compound  symmetry  case  method  remark  result
Cu3Ag  I4/mmm  on the lattice of Cu3In  r²SCAN+SOC  -  average DOS within approximately ±0.2 eV of the Fermi level 0.311 states/eV per atom
LaPtO4  P-1  -  GGA-PBEsol  -  average DOS within approximately ±0.2 eV of the Fermi level 0.567 states/eV per atom
hexagonal TaSi2  -  -  MS0  -  average DOS within approximately ±0.2 eV of the Fermi level 0.348 states/eV per atom
MnPt3Ni4  P4/mmm  biaxial ε∥ = -0.5%, (001) plane  GGA-PBEsol  not the ground state  average DOS within approximately ±0.2 eV of the Fermi level 1.447 states/eV per atom; spin polarization ratio near the Fermi energy -21.23 %; largest on-site spin moment 3.314 μB; magneto-crystalline anisotropy energy per atom (positive values indicate an easy axis) 0.263 meV/atom; MAE per unit volume (positive for easy-axis anisotropy) 3.363 MJ/m³; orbital magnetic moment of the most magnetic element 0.006 μB
YCu2Al3  P6/mmm  -  PBEsol+U  -  average DOS within approximately ±0.2 eV of the Fermi level 0.264 states/eV per atom
CaTiIrAl  P4/nmm  -1% biaxial strain in the (110) plane  DFT-LDA  doubtful: the average over energy may be far from the value at the Fermi level itself, and can even change the other way  average DOS within approximately ±0.2 eV of the Fermi level 0.341 states/eV per atom
NiAlAsSe  R3m  -  DFT-LDA  -  average DOS within approximately ±0.2 eV of the Fermi level 0.690 states/eV per atom; Fermi velocity averaged over the Fermi surface 4.175 10⁵ m/s
MgAuP  P63/mmc  -  HSE  -  average DOS within approximately ±0.2 eV of the Fermi level 0.077 states/eV per atom
Pt2NiAuAl6  P3m1  -  r²SCAN  -  average DOS within approximately ±0.2 eV of the Fermi level 0.183 states/eV per atom
Sc6RuSe2  P-62m  -  GGA-PBEsol  -  average DOS within approximately ±0.2 eV of the Fermi level 0.983 states/eV per atom
NaAu5Zn  I-4m2  constrained to the SrAu5Zn lattice  LDA (VWN)  doubtful: the k-mesh, or the interpolation on it, may be too coarse  average DOS within approximately ±0.2 eV of the Fermi level 0.254 states/eV per atom
LaPtPd2Ga2  Cmmm  under biaxial strain of -3.6% in the (010) plane, other dimensions fixed  mBEEF  -  average DOS within approximately ±0.2 eV of the Fermi level 0.417 states/eV per atom
VTiTaB3  Imm2  -  r²SCAN  -  average DOS within approximately ±0.2 eV of the Fermi level 0.259 states/eV per atom
Ag5Al4  P-1  +1.5% uniaxial deformation along [001], cell otherwise fixed  AM05  -  average DOS within approximately ±0.2 eV of the Fermi level 0.225 states/eV per atom
ScZrSnN  P-6m2  -  TM  -  average DOS within approximately ±0.2 eV of the Fermi level 0.352 states/eV per atom
IrNiCu3Al5  Cm  +4.5% shear, axes [100] and [010]  GGA-PBEsol  -  average DOS within approximately ±0.2 eV of the Fermi level 0.315 states/eV per atom; strain energy 6.832 meV/atom; tangential stress 3.522 GPa
TaMo2S4  C2/m  constrained to the VMo2S4 lattice  PBEsol+SOC  -  average DOS within approximately ±0.2 eV of the Fermi level 0.531 states/eV per atom
MnPtZn2  I4/mmm  at 3 GPa  vdW-DF  -  average DOS within approximately ±0.2 eV of the Fermi level 0.329 states/eV per atom; Fermi velocity averaged over the Fermi surface 6.293 10⁵ m/s; spin polarization ratio near the Fermi energy -25.94 %; largest on-site spin moment 3.606 μB
Sr2Pt4Si3  I-4m2  biaxial ε∥ = -3%, (100) plane  GGA-PBEsol  -  average DOS within approximately ±0.2 eV of the Fermi level 0.574 states/eV per atom; strain energy 19.02 meV/atom; mean biaxial stress (tension positive) -5.459 GPa
LaCuCoP2  I-4m2  -  mBEEF  doubtful: it relaxed to a cell whose proportions differ from the given one's by over 8%  average DOS within approximately ±0.2 eV of the Fermi level 0.604 states/eV per atom
CoPt3  P4/nmm  -  HISS  -  average DOS within approximately ±0.2 eV of the Fermi level 0.561 states/eV per atom; spin polarization ratio near the Fermi energy -56.60 %
BaInSn4  Immm  -  GGA-PBEsol  -  average DOS within approximately ±0.2 eV of the Fermi level 0.398 states/eV per atom
Zr2Ir2SnAl  P-6m2  -  rMGGAC  -  average DOS within approximately ±0.2 eV of the Fermi level 0.627 states/eV per atom
Ta3CrW2C3  P3m1  constrained to the Ta3NbW2C3 lattice  BEEF-vdW  -  average DOS within approximately ±0.2 eV of the Fermi level 0.446 states/eV per atom